DFT results

Q: What does DFT-PBEsol give for Mg$_2$YZn$_3$ in P4/mmm?
A: The Drude plasma energy (mean over directions) is 5.438 eV, the Drude plasma energy (in the basal plane) is 5.725 eV, the Drude plasma energy (along c) is 4.811 eV, the resistivity times mean free path, ρλ (mean over directions) is 11.54 10⁻¹⁶ Ω m², the resistivity times mean free path, ρλ (in the basal plane) is 10.49 10⁻¹⁶ Ω m² and the resistivity times mean free path, ρλ (along c) is 14.42 10⁻¹⁶ Ω m².

Task: estimate the DFT-r2SCAN result for LaPtAs in P6$_3$/mmc.
Answer: Drude plasma energy (mean over directions) 1.942 eV, Drude plasma energy (in the basal plane) 2.217 eV, Drude plasma energy (along c) 1.217 eV, resistivity times mean free path, ρλ (mean over directions) 57.52 10⁻¹⁶ Ω m², resistivity times mean free path, ρλ (in the basal plane) 46.09 10⁻¹⁶ Ω m² and resistivity times mean free path, ρλ (along c) 114.2 10⁻¹⁶ Ω m²

Q: What does DFT-r2SCAN give for In$_2$GaNSb$_2$ in P3m1?
A: The Drude plasma energy (mean over directions) is 1.988 eV, the Drude plasma energy (in the basal plane) is 2.265 eV, the Drude plasma energy (along c) is 1.263 eV, the resistivity times mean free path, ρλ (mean over directions) is 67.75 10⁻¹⁶ Ω m², the resistivity times mean free path, ρλ (in the basal plane) is 53.34 10⁻¹⁶ Ω m² and the resistivity times mean free path, ρλ (along c) is 147.3 10⁻¹⁶ Ω m².

Task: estimate the DFT-PBEsol result for LaRuP in P6$_3$/mmc.
Answer: Drude plasma energy (mean over directions) 4.287 eV, Drude plasma energy (in the basal plane) 4.716 eV, Drude plasma energy (along c) 3.264 eV, resistivity times mean free path, ρλ (mean over directions) 12.08 10⁻¹⁶ Ω m², resistivity times mean free path, ρλ (in the basal plane) 10.90 10⁻¹⁶ Ω m² and resistivity times mean free path, ρλ (along c) 15.38 10⁻¹⁶ Ω m²

Task: estimate the DFT-r2SCAN result for SrRu$_2$Ga$_3$ in P6/mmm (same cell size and shape as CaRu$_2$Ga$_3$).
Answer: Drude plasma energy (mean over directions) 3.878 eV, Drude plasma energy (in the basal plane) 2.625 eV, Drude plasma energy (along c) 5.598 eV, resistivity times mean free path, ρλ (mean over directions) 17.48 10⁻¹⁶ Ω m², resistivity times mean free path, ρλ (in the basal plane) 28.77 10⁻¹⁶ Ω m² and resistivity times mean free path, ρλ (along c) 9.797 10⁻¹⁶ Ω m²

Task: estimate the DFT-PBEsol result for CdNi$_2$Si$_2$ in I4/mmm.
Answer: Drude plasma energy (mean over directions) 5.538 eV, Drude plasma energy (in the basal plane) 5.663 eV, Drude plasma energy (along c) 5.280 eV, resistivity times mean free path, ρλ (mean over directions) 9.686 10⁻¹⁶ Ω m², resistivity times mean free path, ρλ (in the basal plane) 9.354 10⁻¹⁶ Ω m² and resistivity times mean free path, ρλ (along c) 10.43 10⁻¹⁶ Ω m²

Task: estimate the DFT-PBEsol result for Ag2Ni2AsP in P4mm.
Answer: Drude plasma energy (mean over directions) 5.334 eV, Drude plasma energy (in the basal plane) 5.668 eV, Drude plasma energy (along c) 4.593 eV, resistivity times mean free path, ρλ (mean over directions) 8.684 10⁻¹⁶ Ω m², resistivity times mean free path, ρλ (in the basal plane) 7.814 10⁻¹⁶ Ω m² and resistivity times mean free path, ρλ (along c) 11.17 10⁻¹⁶ Ω m²

Q: What does DFT-PBEsol give for MgV$_3$N in Pm-3m?
A: The Drude plasma energy (mean over directions) is 3.464 eV, the resistivity times mean free path, ρλ (mean over directions) is 7.495 10⁻¹⁶ Ω m², the Poisson's ratio (Hill average) is 0.380, the longitudinal speed of sound in a polycrystal is 7.128 km/s, the transverse speed of sound in a polycrystal is 3.139 km/s and the elastic Debye temperature is 455.8 K.

Q: What does DFT-PBEsol give for Zr$_4$N in Pm-3m?
A: The Drude plasma energy (mean over directions) is 4.635 eV, the resistivity times mean free path, ρλ (mean over directions) is 10.31 10⁻¹⁶ Ω m², the Poisson's ratio (Hill average) is 0.273, the longitudinal speed of sound in a polycrystal is 6.022 km/s, the transverse speed of sound in a polycrystal is 3.368 km/s and the elastic Debye temperature is 423.2 K.

Q: What does DFT-PBEsol give for BaMgAl$_2$Si in Imm2 (remark: doubtful)?
A: The Drude plasma energy (mean over directions) is 2.636 eV and the resistivity times mean free path, ρλ (mean over directions) is 35.50 10⁻¹⁶ Ω m².

Task: estimate the DFT-PBEsol result for MgZnSn in P6$_3$/mmc.
Answer: Drude plasma energy (mean over directions) 8.207 eV, Drude plasma energy (in the basal plane) 8.060 eV, Drude plasma energy (along c) 8.492 eV, resistivity times mean free path, ρλ (mean over directions) 9.199 10⁻¹⁶ Ω m², resistivity times mean free path, ρλ (in the basal plane) 9.491 10⁻¹⁶ Ω m² and resistivity times mean free path, ρλ (along c) 8.666 10⁻¹⁶ Ω m²

Q: What does DFT-PBEsol give for Sr3MgN in Pm-3m?
A: The Drude plasma energy (mean over directions) is 3.043 eV, the resistivity times mean free path, ρλ (mean over directions) is 20.85 10⁻¹⁶ Ω m², the Poisson's ratio (Hill average) is 0.230, the longitudinal speed of sound in a polycrystal is 4.454 km/s, the transverse speed of sound in a polycrystal is 2.639 km/s and the elastic Debye temperature is 281.1 K.